Simulation summary

[r2SCAN] sinoite (Si2N2O), phosphorus-on-silicon substitution (P_Si), charge state -1 (remark: such values missed their lab check): initial-state O 1s BE shift vs. pristine bulk (one atom, 4.0 Å from defect center) = -0.96 eV, initial-state O 1s BE shift vs. pristine bulk (one atom, 4.4 Å from defect center) = -1.07 eV, initial-state N 1s BE shift vs. pristine bulk (one atom, 5.0 Å from defect center) = -1.02 eV, initial-state N 1s BE shift vs. pristine bulk (one atom, 5.1 Å from defect center) = -0.96 eV
[r2SCAN] baddeleyite (ZrO2), cadmium-on-zirconium substitution (Cd_Zr), charge state 0 (remark: such values missed their lab check): oxygen 1s initial-state chemical shift in binding energy, referenced to the perfect lattice and averaged over the 2 atoms in the lower-valued of 2 distinct sets lying 2.2 Å from the centre of the defect = -0.34 eV, O 1s BE shift vs. defect-free bulk in the initial-state approximation (single atom 2.2 Å from the defect centre, higher-valued of 2 environments at this distance) = -0.09 eV, initial-state O 1s ΔBE referenced to the defect-free host (1 atom, distance to defect center 2.3 Å, algebraic minimum over 2 nonequivalent sites at that distance) = -0.23 eV, O 1s BE shift vs. defect-free bulk in the initial-state approximation (single atom 2.3 Å from the defect centre, higher-valued of 2 environments at this distance) = -0.10 eV, initial-state O 1s BE shift vs. pristine bulk (one atom, 2.4 Å from defect center) = -0.47 eV, initial-state O 1s BE shift vs. pristine bulk (one atom, 3.1 Å from defect center) = 2.64 eV
[r2SCAN] monoclinic HfO2 in P21/c, As on Hf's site, charge -1 (remark: such values missed their lab check): initial-state O 1s BE shift vs. pristine bulk (one atom, 2.7 Å from defect center) = -0.73 eV, O 1s binding-energy shift from the defect-free crystal in the initial-state approximation (average of 2 atoms 3.5 Å from the defect center) = -0.08 eV, initial-state O 1s BE shift vs. pristine bulk (one atom, 4.6 Å from defect center) = -0.41 eV
[r2SCAN] indium gallium zinc oxide InGaZnO4 in P2/m, #10, aluminum–hydrogen defect pair (Al_Ga–H_i), row-ordered Ga/Zn, charge state +1 (remark: such values missed their lab check): initial-state O 1s BE shift vs. pristine bulk (one atom, 5.1 Å from defect center) = 0.54 eV
[r2SCAN] alpha-Al2O3 in R-3c, C on Al's site next to F on O's site, charge +2 (remark: such values missed their lab check): O 1s BE shift vs. defect-free bulk in the initial-state approximation (single atom 3.5 Å from the defect centre, higher-valued of 2 environments at this distance) = 0.49 eV, initial-state O 1s core-level binding energy shift relative to pristine bulk for an atom 3.6 Å from the defect center (3rd highest value among 3 inequivalent site types at that distance) = 0.64 eV, O 1s BE(defective) − BE(pristine), initial state only, single atom, 2nd highest value of 3 kinds of site at 3.6 Å from the defect centre = 0.75 eV, oxygen 1s initial-state core-level shift (CLS) in binding energy with respect to the pristine crystal, for the one atom with the highest value among 3 inequivalent types 3.6 Å from the center of the defect = 1.11 eV, initial-state O 1s BE shift vs. pristine bulk (one atom, 4.0 Å from defect center) = 0.56 eV
[r2SCAN] magnesium oxide MgO in Fm-3m, #225, oxygen vacancy defect (v_O), charge state 0 (remark: such values missed their lab check): O 1s binding-energy shift from the defect-free crystal in the initial-state approximation (average of 12 atoms 3.0 Å from the defect center) = 0.02 eV
[r2SCAN] alpha-quartz SiO2, arsenic–oxygen defect pair (As_Si–O_i), charge state +1 (remark: such values missed their lab check): O 1s binding-energy shift from the defect-free crystal in the initial-state approximation (average of 2 atoms 3.6 Å from the defect center) = 0.57 eV, initial-state O 1s BE shift vs. pristine bulk (one atom, 3.8 Å from defect center) = 0.86 eV, initial-state O 1s BE shift vs. pristine bulk (one atom, 4.0 Å from defect center) = 0.82 eV
[r2SCAN] rutile GeO2, germanium–oxygen divacancy (v_Ge–v_O), charge state -2 (remark: such values missed their lab check): initial-state O 1s BE shift vs. pristine bulk (one atom, 2.0 Å from defect center) = -1.76 eV, O 1s binding-energy shift from the defect-free crystal in the initial-state approximation (average of 2 atoms 2.2 Å from the defect center) = -2.15 eV, initial-state O 1s BE shift vs. pristine bulk (one atom, 2.3 Å from defect center) = -2.55 eV, initial-state Ge 2p BE shift vs. pristine bulk (one atom, 2.4 Å from defect center) = -0.36 eV, initial-state Ge 2p BE shift vs. pristine bulk (one atom, 2.8 Å from defect center) = 0.01 eV, initial-state O 1s core-level binding energy shift relative to pristine bulk for an atom 2.9 Å from the defect center (3rd highest value among 3 inequivalent site types at that distance) = -2.62 eV
[r2SCAN] bixbyite In2O3 in Ia-3, Ge on In's site next to interstitial F, charge 0, on the In site with 6 O at 2.18 Å (remark: such values missed their lab check): initial-state O 1s BE shift vs. pristine bulk (one atom, 0.8 Å from defect center) = -0.27 eV, initial-state O 1s BE shift vs. pristine bulk (one atom, 2.3 Å from defect center) = 0.25 eV, initial-state O 1s ΔBE referenced to the defect-free host (1 atom, distance to defect center 2.7 Å, algebraic minimum over 2 nonequivalent sites at that distance) = -0.13 eV, O 1s BE shift vs. defect-free bulk in the initial-state approximation (single atom 2.7 Å from the defect centre, higher-valued of 2 environments at this distance) = 0.25 eV, initial-state O 1s BE shift vs. pristine bulk (one atom, 2.8 Å from defect center) = 0.03 eV, initial-state O 1s BE shift vs. pristine bulk (one atom, 3.0 Å from defect center) = 0.18 eV
[r2SCAN] hexagonal La2O3 in P-3m1, Zr on La's site, charge +1 (remark: such values missed their lab check): oxygen 1s initial-state chemical shift in binding energy, referenced to the perfect lattice and averaged over the 2 atoms in the lower-valued of 2 distinct sets lying 2.1 Å from the centre of the defect = 0.21 eV, O 1s BE shift vs. defect-free bulk in the initial-state approximation (single atom 2.1 Å from the defect centre, higher-valued of 2 environments at this distance) = 0.42 eV, O 1s binding-energy shift from the defect-free crystal in the initial-state approximation (average of 3 atoms 2.2 Å from the defect center) = 0.24 eV, initial-state O 1s BE shift vs. pristine bulk (one atom, 3.2 Å from defect center) = -0.03 eV
[r2SCAN] hafnium zirconium oxide HfZrO4 in Pc, #7, fluorine–vacancy defect pair (F_O–v_Zr), polar o-phase, (001) planes stacked Hf/Zr/Hf/Zr, q = -3, O site with 2 × d(Zr–O) of 2.04–2.16 Å and 1 × d(Hf–O) of 2.13 Å (remark: such values missed their lab check): initial-state O 1s BE shift vs. pristine bulk (one atom, 2.3 Å from defect center) = -1.02 eV, initial-state O 1s BE shift vs. pristine bulk (one atom, 2.6 Å from defect center) = -0.96 eV, initial-state O 1s ΔBE referenced to the defect-free host (1 atom, distance to defect center 2.8 Å, algebraic minimum over 2 nonequivalent sites at that distance) = -1.20 eV, O 1s BE shift vs. defect-free bulk in the initial-state approximation (single atom 2.8 Å from the defect centre, higher-valued of 2 environments at this distance) = -1.11 eV, initial-state O 1s BE shift vs. pristine bulk (one atom, 2.9 Å from defect center) = -0.41 eV, initial-state O 1s core-level binding energy shift relative to pristine bulk for an atom 3.1 Å from the defect center (3rd highest value among 3 inequivalent site types at that distance) = -1.15 eV
[r2SCAN] cubic Y2O3 in Ia-3, #206, silicon-on-yttrium substitution (Si_Y), net charge +1, at the Y lattice position having 6 O atoms 2.25 to 2.33 Å away (remark: such values missed their lab check): oxygen 1s initial-state chemical shift in binding energy, referenced to the perfect lattice and averaged over the 2 atoms in the lower-valued of 2 distinct sets lying 1.7 Å from the centre of the defect = 0.83 eV, mean O 1s BE shift vs. defect-free bulk in the initial-state approximation (2 atoms 1.7 Å from the defect centre, higher-valued of 2 groups at this distance) = 1.02 eV, O 1s binding-energy shift from the defect-free crystal in the initial-state approximation (average of 2 atoms 3.0 Å from the defect center) = -0.31 eV
[r2SCAN] zircon-type HfSiO4, nitrogen–vacancy defect pair (N_O–v_O), charge state +1 (remark: such values missed their lab check): initial-state O 1s BE shift vs. pristine bulk (one atom, 5.7 Å from defect center) = 0.63 eV
[r2SCAN] β-Ga2O3 in C2/m, C on O's site, charge +4, on the O site with 3 Ga at 1.84 to 1.94 Å (remark: such values missed their lab check): initial-state O 1s BE shift vs. pristine bulk (one atom, 3.7 Å from defect center) = 1.13 eV, initial-state O 1s ΔBE referenced to the defect-free host (1 atom, distance to defect center 3.8 Å, algebraic minimum over 2 nonequivalent sites at that distance) = 1.20 eV, O 1s BE shift vs. defect-free bulk in the initial-state approximation (single atom 3.8 Å from the defect centre, higher-valued of 2 environments at this distance) = 1.84 eV, initial-state O 1s BE shift vs. pristine bulk (one atom, 4.1 Å from defect center) = 1.25 eV, initial-state O 1s BE shift vs. pristine bulk (one atom, 4.3 Å from defect center) = 1.22 eV
[r2SCAN] bromellite (BeO), vacancy–hydrogen defect pair (v_O–H_i), charge state -1 (remark: such values missed their lab check): oxygen 1s initial-state chemical shift in binding energy, referenced to the perfect lattice and averaged over the 2 atoms in the lower-valued of 2 distinct sets lying 2.3 Å from the centre of the defect = -1.04 eV, mean O 1s BE shift vs. defect-free bulk in the initial-state approximation (2 atoms 2.3 Å from the defect centre, higher-valued of 2 groups at this distance) = -0.84 eV, oxygen 1s initial-state chemical shift in binding energy, referenced to the perfect lattice and averaged over the 2 atoms in the lower-valued of 2 distinct sets lying 2.8 Å from the centre of the defect = -0.82 eV, O 1s BE shift vs. defect-free bulk in the initial-state approximation (single atom 2.8 Å from the defect centre, higher-valued of 2 environments at this distance) = -0.52 eV, initial-state O 1s ΔBE referenced to the defect-free host (1 atom, distance to defect center 3.0 Å, algebraic minimum over 2 nonequivalent sites at that distance) = -0.66 eV, O 1s BE shift vs. defect-free bulk in the initial-state approximation (single atom 3.0 Å from the defect centre, higher-valued of 2 environments at this distance) = -0.57 eV
[r2SCAN] cubic Sc2O3 in Ia-3, #206, nitrogen-on-oxygen substitution (N_O), charge state -1 (remark: such values missed their lab check): O 1s binding-energy shift from the defect-free crystal in the initial-state approximation (average of 4 atoms 2.8 Å from the defect center) = -0.32 eV, initial-state O 1s BE shift vs. pristine bulk (one atom, 2.9 Å from defect center) = -0.32 eV, O 1s binding-energy shift from the defect-free crystal in the initial-state approximation (average of 2 atoms 3.2 Å from the defect center) = -0.27 eV, O 1s binding-energy shift from the defect-free crystal in the initial-state approximation (average of 2 atoms 3.3 Å from the defect center) = -0.28 eV, O 1s binding-energy shift from the defect-free crystal in the initial-state approximation (average of 2 atoms 3.4 Å from the defect center) = -0.26 eV, initial-state O 1s BE shift vs. pristine bulk (one atom, 4.3 Å from defect center) = -0.32 eV
[r2SCAN] cuprite (Cu2O), oxygen vacancy defect (v_O), charge state 0 (remark: such values missed their lab check): O 1s binding-energy shift from the defect-free crystal in the initial-state approximation (average of 4 atoms 3.4 Å from the defect center) = -0.18 eV
[r2SCAN] zincite (ZnO), magnesium–hydrogen defect pair (Mg_Zn–H_i), charge state +1 (remark: such values missed their lab check): initial-state O 1s BE shift vs. pristine bulk (one atom, 0.9 Å from defect center) = 1.56 eV, O 1s binding-energy shift from the defect-free crystal in the initial-state approximation (average of 2 atoms 2.5 Å from the defect center) = 0.11 eV, initial-state O 1s ΔBE referenced to the defect-free host (1 atom, distance to defect center 2.8 Å, algebraic minimum over 2 nonequivalent sites at that distance) = 0.09 eV, O 1s BE shift vs. defect-free bulk in the initial-state approximation (single atom 2.8 Å from the defect centre, higher-valued of 2 environments at this distance) = 0.55 eV, O 1s binding-energy shift from the defect-free crystal in the initial-state approximation (average of 2 atoms 3.5 Å from the defect center) = 0.58 eV, O 1s binding-energy shift from the defect-free crystal in the initial-state approximation (average of 2 atoms 4.0 Å from the defect center) = 0.40 eV